First-principles data

* zinc blende Si0.5Ge0.5, (110) slab, 6.0 Å film, hydrogen-capped: PET-OMat-S (machine-learned potential) surface energy referenced to the bulk and molecular H2 0.150 J/m2